Simulation summary

TiMnCoSn (space group F4̄3m, no. 216) by LC-ωPBE → theoretical widest gap in the density of states around EF 5.346 eV, theoretical energy gap between occupied and unoccupied states 5.346 eV
zinc blende BePo (space group F4̄3m, no. 216), neutral H in an interstitial position (Hᵢ), 32-atom cell by DD-RSH-CAM → theoretical widest gap in the density of states around EF 1.511 eV, theoretical energy gap between occupied and unoccupied states 1.511 eV, M_tot per cell 1 μB, highest spin moment of any atom 0.579 μB